Computed values

## ordered Ga0.75Al0.25P (Amm2), P = 1.5 GPa
DFT (PBEsol) results
computed smallest direct gap: 1.462 eV

## Si2N2O (Cmc21), -1% uniaxial strain along [001]
GW (G₀W₀@PBE) results
computed smallest direct gap: 7.160 eV

## SrZrO3 (Imma), strained +3.6% in shear between [010] and [001]
HSE06@PBE results
computed smallest direct gap: 5.612 eV

## Ti3SiGe4 (P-43m)
HSEsol results
computed smallest direct gap: 0.272 eV

## Si3C5, sheet, +1.6% biaxial strain in its plane
DFT (PBE) results
computed smallest direct gap: 1.294 eV

## TiRuV4W2O20 (Pm)
DFT (PBE) results
remark: doubtful: the gap is so narrow that the bands may be crossed or inverted
computed smallest direct gap: 0.192 eV

## anatase HfO2 (I41/amd)
PBE0 results
computed smallest direct gap: 7.142 eV
lab value: HfO2 (phase not stated): smallest direct gap 5.9 eV

## ordered Mg0.5Zn0.5SnO3 (R3), (0001) biaxial strain, ε = -1.2%
HSE06@PBE results
computed smallest direct gap: 3.992 eV

## ordered MoS1.5Se0.5 (P3m1)
DFT (LDA) results
computed smallest direct gap: 1.351 eV

## rhombohedral BaTiO3
hybrid DFT (HSE06) results
computed smallest direct gap: 4.084 eV
lab value: BaTiO3 (tetragonal, P4mm): smallest direct gap 3.05 eV (single crystal, 298 K, from k^2 extrapolation, optical absorption edge)

## Rb2SrPbBr6 (P2_1/c), uniaxial ε_[100] = -3.6%, ε_⊥ = 0
PBE0@PBE results
computed smallest direct gap: 3.987 eV

## Al2TeSe, sheet
PBE0@PBE results
computed smallest direct gap: 3.247 eV